DFT results

Compound  Symmetry  Functional  Result
CaLa2In3  P-3m1  DFT (r2SCAN)  nearest-neighbour bond length d(La–In) 3.33 angstrom; nearest-neighbour bond length d(Ca–In) 3.38 angstrom
In3Co2La3  P-62m  DFT (r2SCAN)  nearest-neighbour bond length d(Co–In) 3.02 angstrom; nearest-neighbour bond length d(La–Co) 3.06 angstrom
Cu4Hf3Si2  P-62m  DFT (r2SCAN)  nearest-neighbour bond length d(Cu–Si) 2.41 angstrom; nearest-neighbour spacing d(Cu–Cu) 2.51 angstrom; nearest-neighbour bond length d(Hf–Cu) 2.59 angstrom
CrCu2K2Te4  C2/m  r2SCAN+rVV10  nearest-neighbour bond length d(Cu–Te) 2.60 angstrom; nearest-neighbour bond length d(Cr–Te) 2.77 angstrom; nearest-neighbour bond length d(K–Te) 3.47 angstrom
MnSb2O6  P321  r2SCAN+U  nearest-neighbour bond length d(Sb–O) 1.98 angstrom; nearest-neighbour bond length d(Mn–O) 2.12 angstrom
ZnNi6Fe5  Immm  DFT (r2SCAN)  nearest-neighbour bond length d(Fe–Ni) 2.45 angstrom; nearest-neighbour bond length d(Ni–Zn) 2.47 angstrom; nearest-neighbour spacing d(Fe–Fe) 2.51 angstrom
NiLaN3  Cmmm  DFT (r2SCAN)  nearest-neighbour spacing d(N–N) 1.21 angstrom; nearest-neighbour bond length d(Ni–N) 1.85 angstrom; nearest-neighbour bond length d(La–N) 2.52 angstrom
Au2La6S  P2_1/c  DFT (r2SCAN)  nearest-neighbour bond length d(La–S) 2.90 angstrom; nearest-neighbour bond length d(La–Au) 3.06 angstrom
Pt2Ni5Si3  Cmc2_1  DFT (r2SCAN)  nearest-neighbour bond length d(Ni–Si) 2.24 angstrom; nearest-neighbour bond length d(Pt–Si) 2.37 angstrom
C6H12PN3S  R3m  r2SCAN+rVV10  nearest-neighbour bond length d(C–H) 1.09 angstrom; nearest-neighbour bond length d(C–N) 1.47 angstrom; nearest-neighbour bond length d(C–P) 1.83 angstrom; nearest-neighbour bond length d(P–S) 1.96 angstrom
antiperovskite AlSm3C  -  DFT (r2SCAN)  nearest-neighbour bond length d(Sm–C) 2.51 angstrom; nearest-neighbour bond length d(Sm–Al) 3.54 angstrom
Rh2MnTa  I4/mmm  DFT (r2SCAN)  nearest-neighbour bond length d(Mn–Rh) 2.70 angstrom; nearest-neighbour bond length d(Ta–Rh) 2.70 angstrom
CuC8H16S4Br  I4  r2SCAN+rVV10  nearest-neighbour bond length d(C–H) 1.09 angstrom; nearest-neighbour bond length d(C–S) 1.81 angstrom; nearest-neighbour bond length d(Cu–Br) 2.47 angstrom
Cs6Si2OS6  P2_1/c  r2SCAN+rVV10  nearest-neighbour bond length d(Si–O) 1.65 angstrom; nearest-neighbour bond length d(Si–S) 2.13 angstrom; nearest-neighbour bond length d(Cs–S) 3.38 angstrom
C4H12O10Sr  P-1  r2SCAN+rVV10  nearest-neighbour bond length d(H–O) 0.97 angstrom; nearest-neighbour bond length d(H–C) 1.10 angstrom; nearest-neighbour bond length d(C–O) 1.25 angstrom; nearest-neighbour bond length d(Sr–O) 2.54 angstrom
Yb2Pd3AuSi4  P-4m2  DFT (r2SCAN)  nearest-neighbour spacing d(Si–Si) 2.32 angstrom; nearest-neighbour bond length d(Pd–Si) 2.45 angstrom; nearest-neighbour bond length d(Au–Si) 2.50 angstrom; nearest-neighbour bond length d(Yb–Si) 3.16 angstrom
RhMnLaP2  I-4m2  DFT (r2SCAN)  nearest-neighbour bond length d(Mn–P) 2.38 angstrom; nearest-neighbour bond length d(Rh–P) 2.38 angstrom; nearest-neighbour bond length d(La–P) 3.19 angstrom
Ta3La2O8S2  Pnnm  DFT (r2SCAN)  nearest-neighbour bond length d(Ta–O) 1.84 angstrom; nearest-neighbour bond length d(Ta–S) 2.45 angstrom; nearest-neighbour bond length d(La–O) 2.47 angstrom
NiZr2Sc  Cmcm  DFT (r2SCAN)  nearest-neighbour bond length d(Zr–Ni) 2.62 angstrom; nearest-neighbour bond length d(Sc–Ni) 2.65 angstrom
RuRb2BrCl5  I4mm  r2SCAN+rVV10  nearest-neighbour bond length d(Ru–Cl) 2.33 angstrom; nearest-neighbour bond length d(Ru–Br) 2.49 angstrom; nearest-neighbour bond length d(Rb–Br) 3.49 angstrom
UK3I2Br6  C2/m  r2SCAN+U  nearest-neighbour bond length d(U–Br) 2.70 angstrom; nearest-neighbour bond length d(K–I) 3.38 angstrom
In2Au9Sr3  Immm  DFT (r2SCAN)  nearest-neighbour spacing d(Au–Au) 2.72 angstrom; nearest-neighbour bond length d(Au–In) 2.81 angstrom; nearest-neighbour bond length d(Sr–Au) 3.25 angstrom
AgGaO5Se  C2/c  DFT (r2SCAN)  nearest-neighbour bond length d(Se–O) 1.65 angstrom; nearest-neighbour bond length d(Ga–O) 1.81 angstrom; nearest-neighbour bond length d(Ag–O) 2.35 angstrom
PtPdBr6  P-31m  r2SCAN+rVV10  nearest-neighbour bond length d(Pt–Br) 2.49 angstrom; nearest-neighbour bond length d(Pd–Br) 2.64 angstrom
C13H10Cl5NO  P-1  r2SCAN+rVV10  nearest-neighbour bond length d(H–O) 1.03 angstrom; nearest-neighbour bond length d(C–H) 1.08 angstrom; nearest-neighbour bond length d(C–O) 1.33 angstrom; nearest-neighbour bond length d(C–N) 1.34 angstrom; nearest-neighbour spacing d(C–C) 1.38 angstrom; nearest-neighbour bond length d(C–Cl) 1.71 angstrom
IrLi5O4  C2/m  DFT (r2SCAN)  nearest-neighbour bond length d(Li–O) 1.94 angstrom; nearest-neighbour bond length d(Ir–O) 1.97 angstrom
IrAg2Cl2F4  P-1  DFT (r2SCAN)  nearest-neighbour bond length d(Ir–F) 1.93 angstrom; nearest-neighbour bond length d(Ir–Cl) 2.33 angstrom; nearest-neighbour bond length d(Ag–F) 2.40 angstrom
ordered Y3AuTe0.5Se1.5  C2/m  r2SCAN+rVV10  nearest-neighbour bond length d(Y–Se) 2.84 angstrom; nearest-neighbour bond length d(Y–Au) 2.89 angstrom; nearest-neighbour bond length d(Y–Te) 3.03 angstrom
Ra2LuBiO6  Fm-3m  DFT (r2SCAN)  nearest-neighbour bond length d(Bi–O) 2.11 angstrom; nearest-neighbour bond length d(Lu–O) 2.20 angstrom; nearest-neighbour bond length d(Ra–O) 3.05 angstrom
Zn2Cu5Ni5  C2/m  DFT (r2SCAN)  nearest-neighbour bond length d(Ni–Cu) 2.47 angstrom; nearest-neighbour spacing d(Cu–Cu) 2.48 angstrom; nearest-neighbour bond length d(Ni–Zn) 2.48 angstrom
Ti2KCl7  P2_1/m  r2SCAN+U+rVV10  nearest-neighbour bond length d(Ti–Cl) 2.27 angstrom; nearest-neighbour bond length d(K–Cl) 3.39 angstrom
C8H14CdCl2N6O2  P-1  r2SCAN+rVV10  nearest-neighbour bond length d(Cd–Cl) 2.45 angstrom